Calculated properties

- SrCaMo2O8 (I-4): RPA@r²SCAN ΔE_mix vs. I41/a CaMoO4 and I41/a SrMoO4 5.743 meV per atom